According to r2SCAN with spin-orbit coupling, ΔSCF, orthorhombic Mg$_{4}$TeSe$_{3}$ [Pmn2$_{1}$] (ion: Sb3+, site: Mg3) has a Sb³⁺ Stokes shift of 0.92 eV.